Within DFT (PBEsol), Ti2Ru3IrAl2 in I-4m2 is found to have a formation energy of -0.85 eV/atom.